DFT results

## brookite TiO2 (space group Pbca), (010) surface, 13.8 Å film
BLYP results
remark: doubtful: it includes the strain energy of another functional's geometry
surface energy σ: 0.86 J/m²
experiment: TiO2 (brookite, Pbca): mean surface energy = 1 J/m² (calorimetry)

## Nb3B2 (space group P4/mbm), Br substituting for B, 1 in 12
r2SCAN results
lattice parameter along the a axis: 6.268 Å
c lattice constant: 3.335 Å
mean shortest interatomic distance from the doping site: 2.391 Å
ΔV/V (per-atom volumes): 3.195 %

## (100) ScSbTe surface (space group Pnma), 15.0 Å film
HSE06 results
remark: doubtful: it includes the strain energy of another functional's geometry
surface energy σ: 0.94 J/m²

## MnAu5Cu6 (space group Immm)
PBEsol results
isotropic aggregate V_P: 4.043 km s⁻¹
aggregate shear-wave velocity V_S: 1.861 km s⁻¹
Debye temperature from elastic wave velocities: 259.3 K

## Mg6Bi2N (space group Fm-3m)
r2SCAN results
cell volume per atom: 20.3 Å³/atom

## FeNi2 (space group Cmcm), (001) surface, 8.7 Å film
HSE06 results
remark: doubtful: the cells may be in different spin or electronic states, so their differences needn't come from the stated change
density of electronic states g(E) within roughly 0.2 eV on either side of the Fermi level: 0.204 states/eV per atom
degree of spin polarisation around E_F: -10.00 %
highest spin moment of any atom: 3.371 Bohr magnetons

## (100) Ba2ThS6 surface (space group P4_2/nmc), 10.9 Å film
r2SCAN results
ionization potential (IP): 4.48 eV

## (100) Cd2Zn3S2Se3 surface (space group Imm2), 6.0 Å film
BEEF-vdW results
CBM depth below vacuum: 4.24 eV

## LaV6Sn6 (space group P6/mmm), Ge substituting for Sn (site 1 of 3), 1 in 18
r2SCAN results
density of electronic states g(E) within roughly 0.4 eV on either side of the Fermi level: 0.604 states/eV per atom

## Sc2In3Ga3N8 (space group P3m1), neutral scandium-on-indium antisite (site 3 of 3), 48-atom cell, from the pure elements
r2SCAN results
defect formation energy: -3.67 eV

## YTlGeBr6 (space group P312), (11-20) surface, 7.2 Å film
HSE06 results
calculated lowest direct bandgap: 4.436 eV

## (100) BaZn2Al5 surface (space group Immm), 8.5 Å film
PBEsol results
density of electronic states g(E) within roughly 0.2 eV on either side of the Fermi level: 0.362 states/eV per atom

## (001) TaPt2 surface (space group I4/mmm), 16.8 Å film
LDA results
surface energy σ: 2.74 J/m²

## (001) BeTl2GeTe4 surface (space group I-42m), 9.8 Å film
HSE06 results
calculated lowest direct bandgap: 0.873 eV

## VPt3S2Se6 (space group Pm), sheet, 1 layer
LDA results
net magnetic moment μ: 0.07 μB/atom

## (100) MnPdNiGa surface (space group I-4m2), 3.8 Å film
PBEsol results
surface energy σ: 1.79 J/m²

## CsRbAgSb (space group P21/m), Ra substituting for Rb, 1 in 8
PBEsol results
remark: doubtful
total spin magnetic moment of the cell: 0.217 Bohr magnetons
highest spin moment of any atom: 0.017 Bohr magnetons

## VMoN2 (space group P-6m2), tantalum incorporated on the vanadium sublattice, 1 in 9
PBEsol results
density of electronic states g(E) within roughly 0.4 eV on either side of the Fermi level: 0.446 states/eV per atom

## La2Pd3AuP4 (space group P-4m2)
HSE06 results
density of electronic states g(E) within roughly 0.4 eV on either side of the Fermi level: 0.258 states/eV per atom

## zinc-blende GaN (space group F-43m), Ir substituting for Ga, 1 in 16
r2SCAN results
remark: doubtful
highest spin moment of any atom: 0.904 Bohr magnetons

## Ta2Ni5 (space group Ibam)
PBEsol results
heat of formation: -0.29 eV per atom

## SnGeSSe (space group P2_1/m), 2D form, 1 layer
HSE06@PBE results
ionization potential (IP): 5.00 eV

## YScSb2 (space group Pmmn), (010) surface, 12.0 Å film
HSE06 results
calculated bandgap: 0.00 eV

## Sr2Cu (space group I4/mcm), (101) surface, 10.3 Å film
PBEsol results
remark: doubtful: the cells may differ in a second way, such as a distortion that only some of them made, so their differences needn't come from the stated change
surface energy σ: 0.40 J/m²